Computed values

Within r2SCAN+rVV10, a freestanding ZrO₂ membrane with (001) faces and 8 cation layers, derived from the polar oIII polymorph (Pca2_1) (c as polar axis, F⁻ bound to the positive polar surface and F on O sites of the negative one, areal density 1 per 27 Å² each) (remark: not checked against measurements) is found to have a mean bond length of fluorine with 2 cation neighbours on the negatively polarised face of 2.15 Å, a mean QTAIM charge of F coordinated by 2 cations at the negative-polarization surface of -0.77 e, a mean bond length of oxygen with 2 cation neighbours on the negatively polarised face of 1.99 Å, a mean QTAIM charge of O coordinated by 2 cations at the negative-polarization surface of -1.20 e, a mean bond length of oxygen with 3 cation neighbours on the negatively polarised face of 2.18 Å and a mean QTAIM charge of O coordinated by 3 cations at the negative-polarization surface of -1.35 e. Within r2SCAN+rVV10, a freestanding HfO₂ membrane with (011) faces and 8 cation layers, derived from the polar oIII polymorph (Pca2_1) (c as polar axis, F⁻ bound to the positive polar surface and F on O sites of the negative one, areal density 2 per 37 Å² each) (remark: not checked against measurements; it may have no barrier to the lower form; only metastable) is found to have an avg. F bond length (F CN = 2, positive polar face) of 2.19 Å, an average q_Bader of F bound to 2 cations (P+ face) of -0.78 e, an avg. O bond length (O CN = 3, positive polar face) of 2.10 Å and an average q_Bader of O bound to 3 cations (P+ face) of -1.29 e. Within r2SCAN+rVV10, a free-standing (001) film of 4 cation layers cut from tetragonal (P42/nmc) Hf0.5Zr0.5O2 (indexed on a 3.6 × 3.6 × 5.2 Å cell, Hf and Zr in alternate planes, with 2 × (O replaced by 2 F) on each face per 26 Å² cell) (remark: not checked against measurements; the film left that phase as it relaxed, and what it became depends on the search) is found to have an avg. bond length of surface F (CN = 2) of 2.13 Å and a mean Bader charge qB of μ_2-F at the surface of -0.73 e.